Simulation summary

r²SCAN on HSE06 geometries predicts that a Zr_i center in m-ZrO2 (charge -1, spin 1/2, about C1 symmetry, nucleus: Zr with 6 O at 2.13 to 2.48 Å and 2 Zr at 2.63 to 2.67 Å, part of the defect, 2.67 Å from the atom with the most spin) (remark: not checked against measurements) has a quadrupolar coupling constant of ⁹¹Zr of -53.4 MHz.